| crystal | system | theory | remark | transition level below conduction band (+1/0) [eV] | transition level below conduction band (0/-1) [eV] | transition level above valence band (+1/0) [eV] | transition level above valence band (0/-1) [eV] |
|---|---|---|---|---|---|---|---|
| N_O defect in amorphous InGaZnO4 with a low mass density of 5.53 g cm⁻³ | O site originally coordinated by Ga (1.90 Å), two Zn (2.02 and 2.12 Å) and In (2.11 Å) | r2SCAN | a learned potential made the glass; not checked against measurements, and a related check on crystals missed; a single hole may be bound too weakly; one site in one model | 0.65 | 0.86 | 0.88 | 0.66 |